Simulation summary

| Compound | Functional | Remark | Result |
|---|---|---|---|
| Pm-3m LaZn(100) on R-3m BaTiF6(10-10) | r2SCAN+rVV10 | this method failed a lab check: work of separation | W_sep 1.12 J/m^2 |
| P63/mmc Hf(0001) on Fm-3m CoSi2(111) | r2SCAN+rVV10 | - | W_sep 4.06 J/m^2; closest atomic contact across the interface 2.54 Å; work function difference (Hf minus CoSi2) -0.697 eV |
| YMg (100) on a TiSi2 (111) [Fddd] substrate, coincidence cell 3 | r2SCAN+rVV10 | - | W_sep 3.06 J/m^2; closest atomic contact across the interface 2.73 Å; work function difference (YMg minus TiSi2) -1.53 eV |
| Pm-3m SrMg(110) on Pm-3m FeNi3(110) | r2SCAN+rVV10 | - | W_sep 2.80 J/m^2; closest atomic contact across the interface 2.64 Å; work function difference (SrMg minus FeNi3) -1.62 eV |
| PdAs2 (111) on an Au (111) substrate, coincidence cell 2 | r2SCAN+rVV10 | - | W_sep 1.87 J/m^2; closest atomic contact across the interface 2.65 Å; work function difference (PdAs2 minus Au) -0.520 eV |
| cubic CsPbBr3 (100) on a MgO (100) substrate | r2SCAN+rVV10 | - | W_sep 0.393 J/m^2; closest atomic contact across the interface 2.96 Å; interfacial dipole -0.117 eV |
| Ti3InN (111) on a HfTe2 (0001) substrate | r2SCAN+rVV10 | - | W_sep 1.13 J/m^2; closest atomic contact across the interface 2.72 Å; work function difference (Ti3InN minus HfTe2) -0.236 eV |
| F-43m ErNiSb(110) on I-42d CuGaSe2(110) | r2SCAN+rVV10 | - | W_sep 1.36 J/m^2; closest atomic contact across the interface 2.27 Å; interfacial dipole -1.08 eV |
| Ta (110) on a CaSc2O4 (001) substrate | r2SCAN+rVV10 | this method failed a lab check: work of separation | W_sep 2.15 J/m^2 |
| WS2 (0001) on a SnTe (100) substrate | r2SCAN+rVV10 | - | W_sep 0.361 J/m^2; closest atomic contact across the interface 3.51 Å; interfacial dipole 0.113 eV |
| Ir (110) on a BAs (110) substrate | r2SCAN+rVV10 | this method failed a lab check: work of separation | W_sep 4.14 J/m^2 |
| Fm-3m CaF2(111) on C2/m Gd3BiO3(20-1), fit 2 | r2SCAN+rVV10 | - | W_sep 1.22 J/m^2; closest atomic contact across the interface 2.28 Å; interfacial dipole -2.89 eV |
| PrHg (110) on a Ta (110) substrate | r2SCAN+rVV10 | - | W_sep 2.82 J/m^2; closest atomic contact across the interface 2.93 Å; work function difference (PrHg minus Ta) -1.61 eV |
| ScSb (100) on a WC (10-10) substrate | r2SCAN+rVV10 | - | W_sep 2.04 J/m^2; closest atomic contact across the interface 2.38 Å; work function difference (ScSb minus WC) -1.15 eV |
| Au (111) on a LaP (100) substrate, coincidence cell 2 | r2SCAN+rVV10 | this method failed a lab check: work of separation | W_sep 1.57 J/m^2 |
| AlSb (100) on a hexagonal CdS (10-10) substrate | r2SCAN+rVV10 | - | W_sep 0.740 J/m^2; closest atomic contact across the interface 2.26 Å; interfacial dipole 0.0914 eV |
| CuAl (001) on a Ta2Si (101) substrate | r2SCAN+rVV10 | - | W_sep 3.67 J/m^2; closest atomic contact across the interface 2.24 Å; work function difference (CuAl minus Ta2Si) 0.410 eV |
| Si2CN4 (100) on a SrF2 (110) substrate | r2SCAN+rVV10 | - | W_sep 0.908 J/m^2; closest atomic contact across the interface 1.67 Å; interfacial dipole 2.23 eV |
| tetragonal BaTiO3 (100) on an YOF (0001) substrate | r2SCAN+rVV10 | - | W_sep 0.556 J/m^2; closest atomic contact across the interface 2.07 Å; interfacial dipole 0.272 eV |
| Fm-3m CrN(100) on I4/mmm Ba3In2O6(001) | r2SCAN+rVV10 | - | W_sep 1.28 J/m^2; closest atomic contact across the interface 2.01 Å; interfacial dipole 1.17 eV |
| Fm-3m LaP(100) on Pnma GeS(100) | r2SCAN+rVV10 | - | W_sep 0.828 J/m^2; closest atomic contact across the interface 2.53 Å; interfacial dipole -0.879 eV |
| Mo2N (001) on a LuS (100) substrate | r2SCAN+rVV10 | - | W_sep 1.75 J/m^2; closest atomic contact across the interface 2.32 Å; work function difference (Mo2N minus LuS) 1.37 eV |
| Sr2Ru3O10 (110) on a TiSi2 (001) [Fddd] substrate | r2SCAN+rVV10 | - | W_sep 4.23 J/m^2; closest atomic contact across the interface 1.65 Å; work function difference (Sr2Ru3O10 minus TiSi2) 2.09 eV |
| Ti2N (110) on a Ba2HfS4 (110) substrate | r2SCAN+rVV10 | this method failed a lab check: work of separation | W_sep 1.91 J/m^2 |
| Sr2Sn (101) on a Sr4As2O (001) substrate | r2SCAN+rVV10 | - | W_sep 0.824 J/m^2; closest atomic contact across the interface 3.01 Å; interfacial dipole 0.327 eV |
| CrB (021) on a BaNiO3 (10-10) substrate | r2SCAN+rVV10 | this method failed a lab check: work of separation | W_sep 2.81 J/m^2 |
| Fm-3m PtIn2(110) on Pbam Bi2Al4O9(010) | r2SCAN+rVV10 | this method failed a lab check: work of separation | W_sep 0.409 J/m^2 |
| Zn(0001) on VC(001) (rock salt structure) | r2SCAN+rVV10 | - | W_sep 1.18 J/m^2; work of adhesion (capped at twice the metal surface energy) 1.15 J/m^2; contact angle θ 0 degrees; interlayer distance at the interface 2.46 Å |
| LaSeF (0001) on a Cu2CdSiS4 (010) substrate | r2SCAN+rVV10 | - | W_sep 0.429 J/m^2; closest atomic contact across the interface 2.50 Å; interfacial dipole -0.116 eV |
| R-3m AgScO2(11-20) on Pmc21 AlInN2(010) [wurtzite (10-10)], fit 3 | r2SCAN+rVV10 | - | W_sep 2.12 J/m^2; closest atomic contact across the interface 2.08 Å; interfacial dipole -1.23 eV |
| rhombohedral InSe (0001) on a SrAl4O7 (100) substrate | r2SCAN+rVV10 | - | W_sep 0.297 J/m^2; closest atomic contact across the interface 2.94 Å; interfacial dipole 0.231 eV |
| Pt (111) on an YCo5 (0001) substrate | r2SCAN+rVV10 | - | W_sep 5.35 J/m^2; closest atomic contact across the interface 2.54 Å; work function difference (Pt minus YCo5) 1.27 eV |